rock-salt LaAs, neutral O in an interstitial position (O_i), 32-atom supercell, La-rich conditions by SevenNet-0 (machine-learned potential) => ΔEf -2.54 eV
wurtzite ZnO (space group P63mc), neutral Zn vacancy, 36-atom cell, Zn-rich by AM05 (remark: doubtful: it includes the strain energy of another functional's geometry) => ΔEf 5.79 eV